Computed values

| formula | case | theory | remark | result |
|---|---|---|---|---|
| the gas-phase reaction As(nPr)3 → As(nPr)2 + nPr | - | PBE0-D3(BJ) | - | bond dissociation enthalpy at 298 K 255.6 kJ/mol; reaction entropy at 298 K and 1 bar 205 J/(mol K) |
| gas-phase reaction MoOBr4 → MoOBr3 + Br | - | r2SCAN-D4//PBE0-D3(BJ) | - | bond dissociation enthalpy at 298 K 159.5 kJ/mol |
| gas-phase reaction AlCl2(OiPr) → AlCl2 + OiPr | - | CCSD(T)//PBE0-D3(BJ) | not checked against measurements | bond dissociation enthalpy at 298 K 485.2 kJ/mol |
| gas-phase reaction BiH2(iBu) → BiH2 + iBu | - | PBE0-D3(BJ) | not checked against measurements | bond dissociation enthalpy at 298 K 190.4 kJ/mol; reaction entropy at 298 K and 1 bar 173 J/(mol K) |
| gas-phase reaction GaCl2(NSi2H6) → GaCl2 + NSi2H6 | NSi2H6: disilylamido | ωB97M-V//PBE0-D3(BJ) | not checked against measurements | bond dissociation enthalpy at 298 K 379.6 kJ/mol; Gibbs energy of reaction at 298 K and 1 bar 322 kJ/mol; Gibbs energy of reaction at 500 K and 1 bar 283 kJ/mol; Gibbs energy of reaction at 700 K and 1 bar 245 kJ/mol |
| the gas-phase reaction ReBr2 → ReBr + Br | - | r2SCAN-D4//PBE0-D3(BJ) | a ground state's spin is unsure; the program warned about an electronic state | bond dissociation enthalpy at 298 K 435.1 kJ/mol |
| gas-phase reaction MgCpH → MgCp + H | - | r2SCAN-D4//PBE0-D3(BJ) | not checked against measurements | bond dissociation enthalpy at 298 K 285.6 kJ/mol |
| gas-phase reaction Cu(iPr-amd) → Cu + iPr-amd | iPr-amd: N,N'-diisopropylacetamidinato | ωB97M(2)//PBE0-D3(BJ) | not checked against measurements | bond dissociation enthalpy at 298 K 283.5 kJ/mol |
| the gas-phase reaction HfCl2(NMe2)2 → HfCl2(NMe2) + NMe2 | - | r2SCAN-D4//PBE0-D3(BJ) | not checked against measurements | bond dissociation enthalpy at 298 K 374.1 kJ/mol |
| gas-phase reaction MoF4(OH) → MoF3(OH) + F | - | r2SCAN-D4//PBE0-D3(BJ) | - | bond dissociation enthalpy at 298 K 452.0 kJ/mol |
| gas-phase reaction TaCl4(O2CH) → TaCl4 + O2CH | - | PBE0-D3(BJ) | not checked against measurements | bond dissociation enthalpy at 298 K 381.5 kJ/mol; reaction entropy at 298 K and 1 bar 195 J/(mol K) |
| gas-phase reaction Si(nPr)(OMe)3 → Si(nPr)(OMe)2 + OMe | - | ωB97M(2)//PBE0-D3(BJ) | not checked against measurements | bond dissociation enthalpy at 298 K 511.5 kJ/mol |
| gas-phase reaction Si(OMe)3(OiPr) → Si(OMe)2(OiPr) + OMe | - | ωB97M-V//PBE0-D3(BJ) | not checked against measurements | bond dissociation enthalpy at 298 K 521.2 kJ/mol; Gibbs energy of reaction at 298 K and 1 bar 466 kJ/mol; Gibbs energy of reaction at 500 K and 1 bar 427 kJ/mol; Gibbs energy of reaction at 700 K and 1 bar 389 kJ/mol |
| gas-phase reaction NiCl2(PH3) → NiCl2 + PH3 | - | ωB97M(2)//PBE0-D3(BJ) | this method missed its lab check; a ground state's spin is unsure | bond dissociation enthalpy at 298 K 86.3 kJ/mol |
| the gas-phase reaction Si(NEtMe)(OMe)3 → Si(OMe)3 + NEtMe | - | ωB97M-V//PBE0-D3(BJ) | not checked against measurements | bond dissociation enthalpy at 298 K 434.0 kJ/mol; Gibbs energy of reaction at 298 K and 1 bar 373 kJ/mol; Gibbs energy of reaction at 500 K and 1 bar 331 kJ/mol; Gibbs energy of reaction at 700 K and 1 bar 290 kJ/mol |
| gas-phase reaction WCl5(OH) → WCl4(OH) + Cl | - | CCSD(T)//PBE0-D3(BJ) | - | bond dissociation enthalpy at 298 K 198.2 kJ/mol |
| gas-phase reaction Ag(dmamp) → Ag + dmamp | dmamp: 1-dimethylamino-2-methyl-2-propoxo | ωB97M-V//PBE0-D3(BJ) | not checked against measurements | bond dissociation enthalpy at 298 K 226.4 kJ/mol; Gibbs energy of reaction at 298 K and 1 bar 184 kJ/mol; Gibbs energy of reaction at 500 K and 1 bar 154 kJ/mol; Gibbs energy of reaction at 700 K and 1 bar 124 kJ/mol |
| the gas-phase reaction Ni(C2Me2)(CO)3 → Ni(C2Me2)(CO)2 + CO | C2Me2: 2-butyne | r2SCAN-D4//PBE0-D3(BJ) | this method missed its lab check | bond dissociation enthalpy at 298 K 63.9 kJ/mol |
| gas-phase reaction ScCp2(tBu) → ScCp2 + tBu | - | PBE0-D3(BJ) | not checked against measurements | bond dissociation enthalpy at 298 K 184.2 kJ/mol; reaction entropy at 298 K and 1 bar 224 J/(mol K) |
| gas-phase reaction CoCp(CO)(SMe2) → CoCp(SMe2) + CO | - | ωB97M-V//PBE0-D3(BJ) | this method missed its lab check; unsure, as CCSD(T) disagrees; a ground state's spin is unsure | bond dissociation enthalpy at 298 K 99.9 kJ/mol; Gibbs energy of reaction at 298 K and 1 bar 45 kJ/mol; Gibbs energy of reaction at 500 K and 1 bar 7 kJ/mol; Gibbs energy of reaction at 700 K and 1 bar -31 kJ/mol |
| gas-phase reaction ZnH(CF3) → ZnH + CF3 | - | ωB97M-V//PBE0-D3(BJ) | this method missed its lab check | bond dissociation enthalpy at 298 K 313.6 kJ/mol; Gibbs energy of reaction at 298 K and 1 bar 268 kJ/mol; Gibbs energy of reaction at 500 K and 1 bar 236 kJ/mol; Gibbs energy of reaction at 700 K and 1 bar 206 kJ/mol |
| gas-phase reaction Ca(triaz)2 → Ca(triaz) + triaz | triaz: 1,3-diisopropyltriazenido | ωB97M(2)//PBE0-D3(BJ) | not checked against measurements | bond dissociation enthalpy at 298 K 418.8 kJ/mol |
| the gas-phase reaction ReBr4 → ReBr3 + Br | - | ωB97M-V//PBE0-D3(BJ) | a ground state's spin is unsure | bond dissociation enthalpy at 298 K 238.4 kJ/mol; Gibbs energy of reaction at 298 K and 1 bar 196 kJ/mol; Gibbs energy of reaction at 500 K and 1 bar 167 kJ/mol; Gibbs energy of reaction at 700 K and 1 bar 137 kJ/mol |
| gas-phase reaction SnH3(SH) → SnH3 + SH | - | ωB97M-V//PBE0-D3(BJ) | not checked against measurements | bond dissociation enthalpy at 298 K 305.2 kJ/mol; Gibbs energy of reaction at 298 K and 1 bar 265 kJ/mol; Gibbs energy of reaction at 500 K and 1 bar 238 kJ/mol; Gibbs energy of reaction at 700 K and 1 bar 210 kJ/mol |
| gas-phase reaction Nb(OH)5 → Nb(OH)4 + OH | - | r2SCAN-D4//PBE0-D3(BJ) | not checked against measurements | bond dissociation enthalpy at 298 K 416.8 kJ/mol |
| the gas-phase reaction AuCl(N2) → AuCl + N2 | - | CCSD(T)//PBE0-D3(BJ) | - | bond dissociation enthalpy at 298 K 106.3 kJ/mol |
| gas-phase reaction P(SiH3)3 → P(SiH3)2 + SiH3 | - | r2SCAN-D4//PBE0-D3(BJ) | - | bond dissociation enthalpy at 298 K 289.5 kJ/mol |
| the gas-phase reaction WO2(NEtMe)2 → WO2(NEtMe) + NEtMe | - | ωB97M-V//PBE0-D3(BJ) | not checked against measurements | bond dissociation enthalpy at 298 K 358.0 kJ/mol; Gibbs energy of reaction at 298 K and 1 bar 298 kJ/mol; Gibbs energy of reaction at 500 K and 1 bar 256 kJ/mol; Gibbs energy of reaction at 700 K and 1 bar 214 kJ/mol |
| gas-phase reaction Sr(dmp)2 → Sr(dmp) + dmp | dmp: 3-dimethylaminopropyl | CCSD(T)//PBE0-D3(BJ) | not checked against measurements | bond dissociation enthalpy at 298 K 254.8 kJ/mol |
| gas-phase reaction SnHMe3 → SnMe3 + H | - | PBE0-D3(BJ) | - | bond dissociation enthalpy at 298 K 308.3 kJ/mol; reaction entropy at 298 K and 1 bar 118 J/(mol K) |
| gas-phase reaction Ti(NMe2)3(OPh) → Ti(NMe2)3 + OPh | - | ωB97M-V//PBE0-D3(BJ) | not checked against measurements; unsure, as CCSD(T) disagrees | bond dissociation enthalpy at 298 K 368.9 kJ/mol; Gibbs energy of reaction at 298 K and 1 bar 315 kJ/mol; Gibbs energy of reaction at 500 K and 1 bar 276 kJ/mol; Gibbs energy of reaction at 700 K and 1 bar 236 kJ/mol |
| gas-phase reaction PdI → Pd + I | - | ωB97M(2)//PBE0-D3(BJ) | not checked against measurements | bond dissociation enthalpy at 298 K 190.1 kJ/mol |